Zn5Se4Te in I-4m2, (100) surface, 4.1 Å film / BLYP+D3(BJ) / electron affinity (EA) 2.87 eV
orthorhombic antimony selenide in Pnma, orthorhombic, nanosheet, 2 layers / HSE06@PBE / electron affinity (EA) 4.06 eV [expt.: Sb2Se3 (Pnma): electron affinity = 4.15 eV]
(11-20)-oriented MgCdSSe surface in P3m1, trigonal, 8.3 Å film / BLYP / electron affinity (EA) 3.49 eV
ordered Ta0.6Nb0.4C in C2/m, monoclinic, neutral nitrogen interstitial defect, 30-atom cell, from the pure elements / MACE-MPA-0 (machine-learned potential) / energy of formation 2.70 eV